Simulation summary

compound  space group  system  method  remark  result
non-crystalline In–Ga–Zn oxide with [In]:[Ga]:[Zn] = 1:2:1  -  O atom (neighbours Ga at 1.90 Å (which has 4 O), In at 2.15 Å (6 O), In at 2.25 Å (5 O)), defect-free, quenched sample 3, 1 eV broadening, energy scale calibrated to ZnO's measured peak  LAK with a full core hole on r2SCAN geometries  such values missed their lab check; a learned potential made the glass  onset of the O K-edge absorption (where the cross-section reaches 0.25 Mb) 531.76 eV; centroid of the O K-edge absorption (over 528 to 548 eV) 538.13 eV; peak energy of the O K-edge absorption (1st of 2 peaks) 533.5 eV; peak energy of the O K-edge absorption (2nd of 2 peaks) 538.4 eV
reactant complex of the gas-phase reaction Ru(cyclo[CHCHCHCHN])(EtCp) + Si(NH2)4 → Ru(EtCp)(NH2) + Si(NH2)3(cyclo[NCHCHCHCH])  -  singlet; second reactant: a molecular model of an amino group; surface modeled: silicon nitride  ωB97M-V//ωB97X-D3(BJ)  not checked against measurements  enthalpy at 298 K relative to the separated reactants -27.8 kJ/mol
Mo  #229  substitutional In on the Mo site at the 1/2⟨111⟩ screw dislocation, Burgers vector 1/2⟨111⟩, line along ⟨111⟩, one defect per 8.1 Å of line  r2SCAN on PBEsol geometries  this method missed its lab check in other metals  binding energy to the dislocation (positive if they attract) 0.62 eV
gas-phase reaction HfCl4 + Si(NH2)4 → Hf(NHSi(NH2)3)Cl3 + HCl  -  second reactant: a molecular model of an amino group; surface modeled: silicon nitride  transition-state theory with Eckart tunneling on ωB97M-V//ωB97X-D3(BJ)  not checked against measurements; the pair has a much lower bound form, so the molecule may stay on the site instead; another of the model's groups binds in the highest saddle, which may lie too low; overstated, as the saddle lies below the reactants; the pair may be trapped as a complex  log10 of the reaction probability per collision (100 °C, high-pressure limit) -3.4; log10 of the reaction probability per collision (200 °C, high-pressure limit) -3.9; log10 of the reaction probability per collision (300 °C, high-pressure limit) -4.2; log10 of the reaction probability per collision (400 °C, high-pressure limit) -4.5
non-crystalline InGaZnO4  -  O atom (bonded to 2 In and 2 Zn at 1.96 to 2.49 Å), defect-free, quenched sample 3  HSE06 on r2SCAN geometries  such values missed their lab check; a learned potential made the glass  quadrupole coupling C_Q of ¹⁷O 4.07 MHz
diamond cubic Si  Fd-3m  Cu on Si's site, charge -2, spin 1/2, about Cs symmetry, nucleus: Si with 1 Cu at 2.27 Å and 3 Si at 2.33 to 2.37 Å, 3.61 Å from the atom with the most spin, mean of 2 alike  PBEsol on HSE06 geometries  the isotropic part lacks core polarization  isotropic ²⁹Si hyperfine coupling a -39.5 MHz; axial ²⁹Si hyperfine coupling b (A∥ = a + 2b) -6.86 MHz
the reaction CHNH2* → CHNH* + H* on Ru(10-15)  -  -  r2SCAN+rVV10//rev-vdW-DF2  not checked against measurements  reaction energy (each species adsorbed separately) -0.80 eV
Al(CH3)(ads) on Ir(111)  -  1.03 nm² cell  optB88-vdW//rev-vdW-DF2  not checked against measurements  mean formation energy per adsorbate (9.7 per nm², against Al(s), CH4(g) and H2(g)) -1.36 eV
Si0.5Ge0.5(100) fully covered by OH–Si–Ge–H dimers, with the adsorbates on alternating sides of the row  -  etch step (*Ge)(*GeH)(*Si)Si(OH) + H2O(g) + H2O(g) → (*Ge)(*GeH)Si(OH)2 + *SiH + H2O(g) (H2O breaking the Si-Si back bond, with a second H2O as the proton's relay), at the Si that starts bonded to O at 1.66, Si at 2.36, Ge at 2.40 and Ge at 2.47 Å, whose 2.36 Å bond breaks, 1.22 nm² cell  transition-state theory on HSE06-D3(BJ)//r2SCAN+rVV10  r2SCAN+rVV10 missed its lab check on barriers; one random arrangement of the alloy  log10 of the rate constant of crossing the barrier in s⁻¹ (from the adsorbed state, 25 °C) -17.8; log10 of the rate constant of crossing the barrier in s⁻¹ (from the adsorbed state, 250 °C) -5.5; log10 of the rate constant of crossing the barrier in s⁻¹ (from the adsorbed state, 600 °C) 1.0
the gas-phase ligand exchange NbI5 + Zn(C2H5)2 → Nb(C2H5)I4 + Zn(C2H5)I  -  -  collision theory for hard spheres 5 Å across  not checked against measurements; no saddle was found, and the real rate may be far lower; one step's saddle wasn't found in DFT  log10 of an upper bound on the rate constant in cm³ molecule⁻¹ s⁻¹ (100 °C, high-pressure limit) -9.7; log10 of an upper bound on the rate constant in cm³ molecule⁻¹ s⁻¹ (200 °C, high-pressure limit) -9.6; log10 of an upper bound on the rate constant in cm³ molecule⁻¹ s⁻¹ (300 °C, high-pressure limit) -9.6; log10 of an upper bound on the rate constant in cm³ molecule⁻¹ s⁻¹ (400 °C, high-pressure limit) -9.5
polar Pca2₁ ZrO2 containing Gd on 6.25% of cation sites together with compensating O-site vacancies on 1.56% of O sites  -  (001) film at 0% biaxial strain, one quasi-random Zr30Gd2O63 cell, lowest unconstrained path found for polarization reversal in 32 formula units  HSE06 on r2SCAN+rVV10 geometries  4f levels left out  theoretical band gap (at the transition state) 5.5 eV
prereaction complex for the ligand exchange Ir(CH2CHCH2)(CO)3(g) + AlCl3(g) → IrCl(CO)3(g) + Al(CH2CHCH2)Cl2(g)  -  singlet  ωB97M-V//ωB97X-D3(BJ)  not checked against measurements  enthalpy at 298 K relative to the separated reactants -111.4 kJ/mol
breaking of the Si–H bond in SiH2F-H by aqueous OH⁻  -  3 further explicit waters, etchant at 1 mol/L, associative path  DLPNO-CCSD(T)/CBS//B3LYP-D4 plus ωB97M-V/SMD solvation  this method missed its lab check; no saddle was found, so a constrained structure stands in for it; in ωB97M-V/SMD it lies below a neighboring minimum, so is no barrier from that side  Gibbs energy of the first transition state relative to the separated reactants (Si-O forms and H transfer, 25 °C) 31.4 kJ/mol
single Pt atom on pristine α-Al2O3(0001)  -  unreacted with the surface  rev-vdW-DF2  the same calculation in r2SCAN+rVV10 missed its lab check; the program warned about an electronic state  binding energy against the free atom (positive if bound) 2.43 eV
gas-phase reaction CH3CH2CH3 → C2H5 + CH3  -  -  optB88-vdW//PBE0-D3(BJ)  -  reaction enthalpy at 298 K 356.8 kJ/mol
pristine TiN(100)  -  Si2Cl6 adsorbed, 1.16 nm² cell  rev-vdW-DF2//r2SCAN+rVV10  not checked against measurements; the adsorbed molecule has a nearly broken bond  molecular adsorption energy (negative if bound) -2.83 eV
ZrN  #225  V_Zr–H complex  RPBE on rescaled r2SCAN geometries  not checked against measurements  log10 of the vacancies per host atom needed to trap half of the H (100 °C) -10.5; log10 of the vacancies per host atom needed to trap half of the H (400 °C) -6.3; log10 of the vacancies per host atom needed to trap half of the H (800 °C) -4.4
SiOCH, modeled as methylated amorphous SiO2 with 2.8 Si-CH3 and 1.4 OH per nm²  -  RuO4 adsorbed on a full inhibitor layer of (dimethylamino)dimethyl(octyl)silane (bound by SiMe2(nOct)(NMe2) + H* → SiC10H23* + C2H7N; 0.7 per nm²), 1.45 nm² cell  optB88-vdW//r2SCAN+rVV10  not checked against measurements; one patch of a glass that a learned potential made; the slab may have a lower form  molecular adsorption energy (negative if bound) -0.51 eV
monoclinic HfO2  -  Rh(Hf), charge -1  r²SCAN  such values missed their lab check  initial-state O 1s binding-energy shift from the perfect crystal (one atom 2.0 Å from the defect's centre, the lower in value of 2 sorts there) 0.11 eV; initial-state O 1s binding-energy shift from the perfect crystal (one atom 2.0 Å from the defect's centre, the higher in value of 2 sorts there) 0.34 eV; initial-state O 1s binding-energy shift from the perfect crystal (one atom 2.1 Å from the defect's centre, the lower in value of 2 sorts there) -0.16 eV; initial-state O 1s binding-energy shift from the perfect crystal (one atom 2.1 Å from the defect's centre, the higher in value of 2 sorts there) 0.09 eV; initial-state O 1s binding-energy shift from the perfect crystal (one atom 2.2 Å from the defect's centre, the lower in value of 2 sorts there) -0.35 eV; initial-state O 1s binding-energy shift from the perfect crystal (one atom 2.2 Å from the defect's centre, the higher in value of 2 sorts there) -0.21 eV
beryllium-doped cubic rocksalt AlN (6.25% of cation sites) with a compensating nitrogen deficiency of 2.08% of the N sites  -  stress-free, one quasi-random Al45Be3N47 cell  HSE06 on r2SCAN+rVV10 geometries  this method missed its lab check  theoretical band gap (counting any defect levels) 2.5 eV
gaseous ZrOF  -  name: fluorooxozirconium  ωB97M-V//ωB97X-D3(BJ)  not checked against measurements  vertical ionization energy 7.20 eV; adiabatic ionization energy 7.10 eV; vertical electron affinity 1.44 eV; adiabatic electron affinity 1.48 eV; anion vertical detachment energy 1.52 eV
Ni(CH2CHCH2)2(a) → Ni(CH2CHCH2)(CH2CHCH)(a) + H(a) on NiSi(111)-Ni/Si  -  -  harmonic transition-state theory on rev-vdW-DF2  this method missed its lab check on barriers  log10 of the forward rate constant in s⁻¹ (200 °C) 1.9; log10 of the forward rate constant in s⁻¹ (300 °C) 3.8; log10 of the forward rate constant in s⁻¹ (400 °C) 5.2; log10 of the backward rate constant in s⁻¹ (300 °C, per site at unit coverages) -3.5; log10 of the reaction probability per collision from the gas (300 °C) 0.0
N2 on the Si-terminated C49-TiSi2(021) surface (a < c < b)  -  -  r2SCAN+rVV10//rev-vdW-DF2  the same calculation in rev-vdW-DF2 missed its lab check  adsorption energy (negative if bound) -0.36 eV; formation energy (against NH3(g) and H2(g)) 1.62 eV
isolated system of two neutral gold atoms  -  lowest electronic state found, head-on collision, by centre-of-mass energy  scalar-relativistic ωB97M-V  not checked against measurements  distance of closest approach (at 1000 eV) 0.792 Å; distance of closest approach (at 3000 eV) 0.596 Å
non-crystalline In–Ga–Zn oxide with [In]:[Ga]:[Zn] = 2:1:3  -  Zn atom (bonded to 4 O at 1.90 to 2.08 Å) (the higher in coupling of 2 such), defect-free, quenched sample 1  HSE06 on r2SCAN geometries  such values missed their lab check; a learned potential made the glass  quadrupole coupling C_Q of ⁶⁷Zn 21.8 MHz
a free-standing (0001) film of 3 cation layers cut from wurtzite (P63mc) ZnO  -  bare, faces named by its polarization as cut  r2SCAN+rVV10  not checked against measurements; the film left that phase as it relaxed, and what it became depends on the search  mean bond length of O bound to 3 cations (at the polarization's negative face) 1.87 Å; mean Bader charge of O bound to 3 cations (at the polarization's negative face) -1.26 e
ferroelectric LiTaO3  R3c  Zn on Ta's site  DD-RSH-CAM  -  transition level above valence band (+3/+2) 1.27 eV; transition level below conduction band (+3/+2) 5.35 eV; transition level above valence band (0/-3) 2.55 eV; transition level below conduction band (0/-3) 4.07 eV
(0001)-oriented wurtzite AlN between shorted (111)-oriented silver electrodes  -  8 cation planes thick, fcc Ag strained to fit the film, abrupt single-domain model  PBEsol with a finer k-mesh on r2SCAN+rVV10 geometries  the same calculation in HSE06 missed its lab check; the electrode is strained by up to 5.3%; an electrode reconstructed  electron barrier (interface that the polarization points away from) 3.30 eV; electron barrier (interface that the polarization points toward) 2.14 eV; hole barrier (interface that the polarization points away from) 0.89 eV; hole barrier (interface that the polarization points toward) 2.05 eV
MgAg2Cd  #225  -  r2SCAN+SOC + Boltzmann transport  the same calculation in r2SCAN missed its lab check  phonon-limited resistivity at 295 K 4.49 μΩ cm; phonon-limited resistivity at 373 K 5.72 μΩ cm; phonon-limited resistivity at 673 K 10.4 μΩ cm
alpha-GaN  -  migration of the Al interstitial, path: the lowest for long-range travel within one plane, charge +3  GGA-PBEsol  not checked against measurements  migration barrier 1.26 eV; migration volume (positive if pressure raises the barrier) 6.2 Å³; slope of the migration barrier with tensile biaxial strain in the (001) plane -60 meV/%; slope of the migration barrier with tensile strain under uniaxial stress along [100] (minimum over orientations) -39 meV/%; slope of the migration barrier with tensile strain under uniaxial stress along [100] (maximum over orientations) 18 meV/%
wurtzite Al0.75Sc0.25N with Ga on 8.33% of the cation sites  -  (0001) film at 0% biaxial strain, one quasi-random Al32Sc12Ga4N48 cell, uniform polarization reversal through the layered hexagonal structure  LDA  not checked against measurements  switching barrier 267.0 meV per formula unit; energy of the reversed state relative to the start, with the dopants left in place 4.7 meV per formula unit
non-crystalline In–Ga–Zn oxide with [In]:[Ga]:[Zn] = 2:1:1  -  O atom (bonded to 3 In and 1 Ga; 3.45 Å from the defect) at an O vacancy holding two H (charge +2; as one H on metal and a hydroxyl; the missing O was bonded to 2 In and 2 Zn; nearest metals Zn at 1.9 Å, In at 2.2 Å, In at 2.2 Å, Zn at 2.6 Å and Zn at 3.5 Å)  LAK on r2SCAN geometries  such values missed their lab check; a learned potential made the glass  quadrupole coupling C_Q of ¹⁷O -2.98 MHz